Simulation summary

ferroelectric Pca2_1 HfO2(001) film sandwiched between O-terminated IrO2(100) electrodes under short-circuit conditions, 8 cation planes thick, rutile IrO2 strained to fit the film, abrupt single-domain model, polarization counted from cubic fluorite, polarized from bottom to top, with one O moved from the film's outermost layer into the electrode at the top interface, one per 79 Å², neutral cell, planes counted from the interface that the polarization points away from; r²SCAN+rVV10 (remark: not checked against measurements; the electrode is strained by up to 5.1%; the film became distorted at an interface); layer-projected DOS at the Fermi energy, cation layer 1: 0.063 per eV per cation; layer-projected DOS at the Fermi energy, cation layer 2: 0.0040 per eV per cation; layer-projected DOS at the Fermi energy, cation layer 3: 0.00051 per eV per cation; layer-projected DOS at the Fermi energy, cation layer 4: 3.6e-05 per eV per cation; layer-projected DOS at the Fermi energy, cation layer 5: 1.7e-05 per eV per cation; layer-projected DOS at the Fermi energy, cation layer 6: 0.00016 per eV per cation
short-circuited Pt(111)/wurtzite AlN(0001)/Pt(111) capacitor, 8 cation planes thick, fcc Pt strained to fit the film, abrupt single-domain model, with 1/3 N added for each outermost cation at its top interface, polarized away from the top interface, planes counted from the interface that the polarization points away from; r²SCAN+rVV10 (remark: not checked against measurements; an electrode reconstructed); layer-projected DOS at the Fermi energy, cation layer 1: 0.0048 per eV per cation; layer-projected DOS at the Fermi energy, cation layer 2: 0.00076 per eV per cation; layer-projected DOS at the Fermi energy, cation layer 3: 6.8e-05 per eV per cation; layer-projected DOS at the Fermi energy, cation layer 4: 1.6e-05 per eV per cation; layer-projected DOS at the Fermi energy, cation layer 5: 5.9e-05 per eV per cation; layer-projected DOS at the Fermi energy, cation layer 6: 0.00042 per eV per cation